{"compound": "amorphous InGaZnO₄ quenched at 270 K/ps", "system": "O atom (neighbours Ga at 1.86 Å (which has 4 O), Ga at 1.90 Å (4 O), Zn at 2.10 Å (4 O)), defect-free, melt-quenched sample 8", "method": "r²SCAN", "remark": "not checked against measurements; a learned potential made the glass", "initial-state O 1s binding-energy shift (relative to its element's mean in the defect-free film) [eV]": 0.58}